DFT results

Formula; System; Functional; p-projected spin magnetization within the atom's PAW sphere [electrons]
monoclinic HfO2; defect pair of tin substituting for hafnium and lutetium substituting for hafnium, charge +1, spin 1, about C1 symmetry, nucleus: O with 1 Sn at 2.01 Å, 1 Hf at 2.10 Å, 1 O at 2.26 Å and 1 Lu at 2.38 Å, 2.98 Å from the atom with the most spin; HSE06 hybrid DFT; 0.305